Simulation summary

wurtzite AlN, O interstitial (O_i), net spin 0 μB at charge 0 and 1 μB at charge -1 | HISS + one-dimensional multiphonon theory with HSE06 coupling (remark: one charge is never the lowest (negative U); the carrier changes its orbital on the way; one vibration describes it poorly; other routes probably dominate; such values missed their lab check badly, and real capture can be far faster) | hole trapping cross-section at 300 K, direct multiphonon mechanism, trap charge -1 before capture 4.9e-19 cm²
β-Ga2O3 in C2/m, No. 12, Ti-vacancy pair (Ti_Ga–V_O), on the Ga site with 6 O neighbours at a mean 2.00 Å and the O site with 4 Ga neighbours at a mean 2.01 Å, net spin 0 μB at charge +3 and 1 μB at charge +2 | HSE06 + one-dimensional multiphonon theory (remark: one charge is never the lowest (negative U); the pair isn't bound at some charges; from an extrapolated curve; other routes probably dominate; such values missed their lab check badly, and real capture can be far faster) | direct multiphonon electron capture cross-section at 300 K, charge state +3 4e-17 cm² | direct multiphonon electron capture cross-section at 150 K, charge state +3 7.9e-17 cm² | direct multiphonon electron capture cross-section at 450 K, charge state +3 2.7e-17 cm² | electron capture coefficient C_n at 300 K by direct multiphonon capture, initial charge state +3 9.1e-10 cm³/s | E_σ for electron capture near 300 K, initial charge state q = +3 -0.03 eV
β-Si3N4 in P63/m, Al on Si's site next to a vacancy of N, on the N site with 3 Si neighbours at a mean 1.73 Å, net spin 0 μB at charge +2 and 1 μB at charge +1 | HISS + one-dimensional multiphonon theory with HSE06 coupling (remark: one charge is never the lowest (negative U); from an extrapolated curve; other routes probably dominate; such values missed their lab check badly, and real capture can be far faster) | direct multiphonon electron capture cross-section at 300 K, charge state +2 4.9e-23 cm²
monoclinic ZrO2 in P21/c, N on O's site, on the O site with 4 Zr neighbours at a mean 2.21 Å, net spin 1 μB at charge 0 and 0 μB at charge -1, in a metastable form at charge 0 | r2SCAN + one-dimensional multiphonon theory with HSE06 coupling (remark: one charge is never the lowest (negative U); the host also self-traps holes; from an extrapolated curve; other routes probably dominate; such values missed their lab check badly, and real capture can be far faster) | hole trapping cross-section at 300 K, direct multiphonon mechanism, trap charge -1 before capture 1.7e-15 cm²